DFT results

r2SCAN run on cubic NiSi₂ (Fm3̄m, no. 225), Ru_Ni center finished: Bader charge on Ru = -1.40 e, Ru site moment, m(Ru) = 0 μB, d_min(Ru-Si) = 2.40 Å
r2SCAN on r2SCAN+rVV10 geometries run on clean Ru(0001), surface Ru atom (bonded to 9 Ru, and to O of the adsorbate; level with the adsorbate-free surface's top heavy atom; one of 2 alike) beside intact adsorbed Si(nPr)(OMe)3, θ = 0.63 nm⁻² finished: ground-state q_Bader(Ru) = 0.10 e, Ru Bader charge (core-hole state, incl. hole charge) = -0.18 e